Computed values

At the DFT (PBEsol) level, Ge_Sn in Ti2CSn MAX phase (+1.6% biaxial strain in the (0001) plane (indexed on the ordered cell), 1 in 8) shows a N(E) within ~0.4 eV of EF of 0.490 states/eV per atom.
According to DFT (LDA), MoPI [P63mc, No. 186] has a N(E) within ~0.4 eV of EF of 0.399 states/eV per atom.